DFT results

Formula & Space group & System & Theory & Remark & Result & measured \\
\hline
MgHgZnTe3 & Cm & - & DFT (PBEsol) & - & volume 31.8 Å³ per atom & - \\
NiPt2(100) surface & I4/mmm, No. 139 & 5.4 Å thick layer & r2SCAN meta-GGA & - & density of states within about 0.2 eV of the Fermi level 0.856 states/eV per atom; spin polarisation near the Fermi level -25.52 %; largest spin moment on one atom 1.199 μB & - \\
VSiTe & P4/nmm, No. 129 & - & r2SCAN+D3(BJ) & - & density of states within about 0.2 eV of the Fermi level 0.589 states/eV per atom & - \\
NiFrBr3 & P63/mmc, No. 194 & neutral antisite nickel on the bromine sublattice, 30-site supercell & HSE03 & - & calculated gap between filled and empty levels 1.456 eV; net spin moment of the cell 11 μB; largest spin moment on one atom 1.641 μB & - \\
PtMo5Nb6(001) surface & Immm, No. 71 & 20.3 Å thick layer & HSE06 hybrid DFT & - & calculated band gap 0.00 eV & - \\
Mo8Ru & I4/mmm & neutral Ru-on-Mo antisite (next to 8 Mo), 27-atom cell, Ru-rich & r2SCAN meta-GGA & - & defect formation energy 0.73 eV & - \\
Ga4Rh2IrSr(10-10) surface & R-3m, No. 166 & 6.1 Å thick layer & vdW-DF3-opt1 & - & work function 4.05 eV & - \\
Cs2ZnSnTe4 & I-42m & (100) surface, 9.0 Å film & DFT-LDA & doubtful: it includes the strain energy of another functional's geometry & surface energy 0.23 J/m² & - \\
PdRhLaSbAs(100) surface & P4/nmm, No. 129 & 4.5 Å thick layer & r2SCAN meta-GGA & - & density of states within about 0.2 eV of the Fermi level 0.476 states/eV per atom & - \\
GeSi5 & P63mc, No. 186 & neutral antisite silicon on the germanium sublattice, 48-site supercell & HSE06 hybrid DFT & - & mean outward shift of the defect site's first shell of neighbours -0.031 Å; largest shift of a host atom 0.039 Å & - \\
cesium scandium double molybdate (CsScMo2O8) & P-3m1, No. 164 & tantalum substitutional on molybdenum, on 1 of 6 sublattice sites & r2SCAN meta-GGA & - & lattice constant a 5.858 Å; lattice constant c 8.071 Å; mean distance from the doped site to its 4 nearest neighbours 1.845 Å; change in volume per atom 0.633 % & - \\
Ni7B3 & P63mc, No. 186 & neutral boron vacancy, 40-site supercell & r2SCAN+rVV10 & - & density of states within about 0.4 eV of the Fermi level 0.671 states/eV per atom & - \\
In2PbF4 & I4/mmm & - & vdW-DF3-opt1 & - & hole mass (harmonic mean over directions) 2.132 m_e & - \\
Hf2Sb & I4/mmm & (001) surface, 14.2 Å film & HSEsol & - & work function 4.24 eV & - \\
FeSbTe & P21/c & - & DFT (PBEsol) & - & lattice constant a 6.435 Å; lattice constant b 6.283 Å; lattice constant c 6.465 Å; density 8.553 g/cm³; mean distance to the nearest neighbour 2.499 Å; β of the conventional cell 114.9 ° & density = 7.97 g/cm³ (arsenopyrite type, 298 K, X-ray density) \\
NbTaSi(110) surface & Fmmm, No. 69 & 4.4 Å thick layer & r2SCAN meta-GGA & - & density of states within about 0.2 eV of the Fermi level 0.654 states/eV per atom & - \\
anti-B-sesquioxide-type Mg3N2 & C2/m & neutral Mg vacancy (site 4 of 5), 45-atom cell & HSE06 hybrid DFT & - & calculated widest gap near the Fermi level 1.678 eV; calculated gap between filled and empty levels 0.000 eV; net spin moment of the cell 2 μB; largest spin moment on one atom 0.430 μB & undoped Mg3N2 (anti-bixbyite, Ia-3): band gap = 2.8 eV \\
Zn4SSe2Te(11-20) surface & R3m, No. 160 & 4.0 Å thick layer & DFT (PBEsol) & - & calculated smallest direct gap 2.529 eV & - \\
Sc2GeO2 & I4/mmm, No. 139 & - & DFT (PBEsol) & - & reflectance at 589 nm 13.19 %; refractive index at 589 nm 1.677; extinction coefficient at 589 nm 0.748; refractive index at 193 nm 1.417; extinction coefficient at 193 nm 1.120 & - \\
magnesium selenide (MgSe) & P42/mnm, No. 136 & phosphorus substitutional on selenium, on 1 of 16 sublattice sites & HSE06 hybrid DFT & - & lattice constant a 7.165 Å; lattice constant c 4.280 Å; mean distance from the doped site to its 4 nearest neighbours 2.581 Å; change in volume per atom -0.256 % & - \\
Sc5Y3S8 & R-3m, No. 166 & indium substitutional on scandium (site 1 of 3), on 1 of 10 sublattice sites & BEEF-vdW & - & density of states within about 0.4 eV of the Fermi level 0.501 states/eV per atom & - \\
niobium(IV) selenide (NbSe2) & Cm, No. 8 & - & r2SCAN+D3(BJ) & - & density of states within about 0.4 eV of the Fermi level 0.710 states/eV per atom & - \\
ZnCoIrZr & F-43m, No. 216 & - & DFT (PBEsol) & - & bulk modulus 200 GPa & - \\
SnPbRb2F6 & R3, No. 146 & chlorine substitutional on fluorine (next to 1 Sn), on 1 of 24 sublattice sites & MS-PBEl & doubtful: it includes the strain energy of another functional's geometry & substitution energy 1.64 eV & - \\